DFT results

rev-vdW-DF2 on r²SCAN+rVV10 geometries gives the reaction Si-C + HBr → Si-Br + H-C of one molecule with one Si-C bond in SiOCN glass (H atomic fraction 11%, model stoichiometry Si40O40N18C10H14) (one representative bond, r = 1.88 Å, attacked atom Si (neighbors O ×2, N ×1, C ×1), leaving atom C (neighbors H ×2, Si ×2, angles to the bond 106°/106°/129°)) (remark: barely checked against measurements; the glass is a bond-switching model; probably about 0.2 eV too low, to judge by coupled cluster on molecules) a ΔE‡ (relative to the separated gas molecule and glass) of 1.73 eV and an energy barrier relative to the most stable pre-reaction complex at the bond of 2.27 eV.
r²SCAN+rVV10 gives the reaction Si-O + H2S → Si-SH + H-O of one molecule with one Si-O bond in FSG (SiOF) with 7 at.% F (modeled as Si36F8O68) (attack at the Si of one SiO4 unit, 1.61 Å bond taken as typical, leaving O shared by 2 Si with a bridging angle of 168°) (remark: barely checked against measurements; the glass is a bond-switching model; probably about 0.2 eV too low, to judge by coupled cluster on molecules) a ΔE‡ (relative to the separated gas molecule and glass) of 2.11 eV and an energy barrier relative to the most stable pre-reaction complex at the bond of 1.99 eV.
PBE0-D3(BJ) on r²SCAN+rVV10 geometries gives the reaction B-O + HCl → B-Cl + H-O of one molecule with one B-O bond in borosilicate glass (Si30B8O72 model, Si:B = 15:4) (minimum from a search over such bonds) (remark: barely checked against measurements; the glass is a bond-switching model; probably about 0.2 eV too low, to judge by coupled cluster on molecules; the attacked bond doesn't fully break) a ΔE‡ (relative to the separated gas molecule and glass) of 0.47 eV.
r²SCAN+rVV10 predicts that the reaction Si-O + HBr → Si-Br + H-O of one molecule with one Si-O bond in amorphous MgSiO3 network (for cleavage of an individual 1.64 Å Si–O bond chosen for a low-lying transition state, target Si bearing 4 O, departing O shared by 2 Si and 1 Mg at 124° and 130° to that bond) (remark: barely checked against measurements; a learned potential made the glass; other bonds change too; probably about 0.2 eV too low, to judge by coupled cluster on molecules; the search is unsure in glasses with a metal) has a ΔE‡ (relative to the separated gas molecule and glass) of 1.89 eV.
r²SCAN+rVV10 gives the reaction Si-O + CH3OH → Si-OCH3 + H-O of one molecule with one Si-O bond in porous organosilicate glass (SiCOH) with two methyl groups to three Si (modelled as Si27C18O45H54) (at one 1.61 Å bond picked for a low transition state, with the attacked Si bonded to 4 O, and the leaving O to 2 Si at an angle of 148° to the bond) (remark: barely checked against measurements; the glass is a bond-switching model; probably about 0.2 eV too low, to judge by coupled cluster on molecules) a ΔE‡ (relative to the separated gas molecule and glass) of 0.73 eV and an energy barrier relative to the most stable pre-reaction complex at the bond of 1.10 eV.
HSE06-D3(BJ)//r²SCAN+rVV10 gives the etch step (*O)3Si(OH) + HF(g) + NH3(g) → (*O)2SiF(OH) + *OH + NH3(g) (HF breaking the Si-O back bond, with NH3 as the proton's relay) on α-cristobalite SiO2(101) with 4.9 single silanols per nm² (1.63 nm² cell) (remark: r2SCAN+rVV10 missed its lab check on barriers; a barrierless path may exist; a higher saddle may lie on the way; the saddle covers only a later part of the step) a transition state energy with respect to the separated reactants of -0.53 eV.
HSE06-D3(BJ)//r²SCAN+rVV10 gives the etch step (*Si)2(*SiCl)Si• + Cl2(g) → (*Si)2(*SiCl)SiCl + Cl(g) (the dangling bond taking Cl from Cl2) on dimerized Si(100)-(2×1) with one terminal Si-Cl bond per dimer atom (cell area 1.18 nm²) (remark: this method missed its lab check on barriers; a higher saddle may lie on the way; its electronic state is in doubt; semilocal DFT tends to lower or remove radicals' barriers; without the halogen atom's spin-orbit coupling) a TS energy relative to isolated reactants of 0.03 eV.
PBE0-D3(BJ) on r²SCAN+rVV10 geometries gives the reaction B-O + HBr → B-Br + H-O of one molecule with one B-O bond in BPSG (Si28B6P4O75 model, Si:B:P = 14:3:2) (for cleavage of one 1.35 Å bond chosen for its low final-state energy, with attack on B bound to 3 O and the leaving O bridging 1 B and 1 Si at 134°) (remark: barely checked against measurements; the glass is a bond-switching model; probably about 0.2 eV too low, to judge by coupled cluster on molecules; the attacked bond doesn't fully break) a ΔE‡ (relative to the separated gas molecule and glass) of 0.81 eV and an energy barrier relative to the most stable pre-reaction complex at the bond of 0.66 eV.
r²SCAN+rVV10 gives the reaction As-As + HF → As-F + H-As of one molecule with one As-As bond in amorphous As2Se3 network (one 2.57 Å As–As bond picked for a low transition state, attacked As bonded to 2 Se and 1 As, leaving As bonded to 2 Se and 1 As at 93° and 104° to the bond) (remark: barely checked against measurements; a learned potential made the glass; other bonds change too; probably about 0.2 eV too low, to judge by coupled cluster on molecules; the highest of 2 saddles) a ΔE‡ (relative to the separated gas molecule and glass) of 0.82 eV and an energy barrier relative to the most stable pre-reaction complex at the bond of 1.16 eV.
r²SCAN on r²SCAN+rVV10 geometries gives the reaction Si-CH3 + H2S → Si-SH + CH4 of one molecule with one Si-CH3 bond in amorphous hydrogenated silicon carbide (a-SiC:H) containing 42 at.% hydrogen (Si40C44H60 model) (averaged over 3 representative bonds) (remark: barely checked against measurements; the glass is a bond-switching model; probably about 0.2 eV too low, to judge by coupled cluster on molecules) a ΔE‡ (relative to the separated gas molecule and glass) of 2.78 eV and an energy barrier relative to the most stable pre-reaction complex at the bond of 1.99 eV.